Computed values

ruthenium monosilicide (space group No. 221), cleavage on the (100) plane, interlayer spacing 1.46 Å at the cut, Ru termination on one face and Si on the other by r²SCAN → dangling-bond density of the as-cut surface 70.7 per nm², longitudinal elastic constant normal to the plane 543 GPa
nickel monoaluminide (space group No. 221), cleavage on the (110) plane, nickel and aluminum in the top layer of each fracture surface, split between planes spaced 2.02 Å apart by r²SCAN → dangling-bond density of the as-cut surface 69.1 per nm², longitudinal elastic constant normal to the plane 324 GPa